PbSi (F4̄3m) was studied in HSE06, intrinsic part, bands filled at 300 K, where its HSE06 SHC equals -22 ħ/e S/cm and its SHC for spin along the spin-current direction (HSE06) equals 0 ħ/e S/cm.

CuTe₅ (Cmcm) was studied in HSE06, intrinsic part, bands filled at 300 K, where its HSE06 SHC equals -107 ħ/e S/cm and its SHC for spin along the spin-current direction (HSE06) equals 574 ħ/e S/cm.

Within HSE06, intrinsic part, bands filled at 300 K, CdBiSb (P1) is found to have a HSE06 SHC of 437 ħ/e S/cm and a SHC for spin along the spin-current direction (HSE06) of 435 ħ/e S/cm.

Hf₂Ta₂C₂AsP (P6₃mc) was studied in HSE06, intrinsic part, bands filled at 300 K, where its HSE06 SHC equals -629 ħ/e S/cm and its SHC for spin along the spin-current direction (HSE06) equals 241 ħ/e S/cm.

Within HSE06, intrinsic part, bands filled at 300 K, PtSbSe (P2₁3) is found to have a HSE06 SHC of -200 ħ/e S/cm and a SHC for spin along the spin-current direction (HSE06) of 97 ħ/e S/cm.

Pa₂PbC (R3̄m) was studied in HSE06, intrinsic part, bands filled at 300 K, where its HSE06 SHC equals -697 ħ/e S/cm and its SHC for spin along the spin-current direction (HSE06) equals 135 ħ/e S/cm.

Within HSE06, intrinsic part, bands filled at 300 K, PoTe (P3₂21) is found to have a HSE06 SHC of -14 ħ/e S/cm and a SHC for spin along the spin-current direction (HSE06) of 19 ħ/e S/cm.

Bi2Ge2Te5 (P-3m1) was studied in HSE06, intrinsic part, bands filled at 300 K, where its HSE06 SHC equals -6 ħ/e S/cm and its SHC for spin along the spin-current direction (HSE06) equals 5 ħ/e S/cm.